Simulation summary

- RhPd (No. 166), (1,1) superlattice: PBEsol density of states N(E) averaged over approximately EF ± 0.4 eV 1.636 states/eV per atom, Drude ħω_p (rms average over x, y and z) 7.805 eV, unscreened plasma energy in the basal plane 7.685 eV, c-axis Drude plasma frequency 8.039 eV, orientation-averaged ρλ product 3.909 10⁻¹⁶ Ω m², ρλ figure of merit for basal-plane transport 3.997 10⁻¹⁶ Ω m²
- SnGeTe₂ (No. 160), (1,1) superlattice: PBEsol calculated electronic band gap 0.25 eV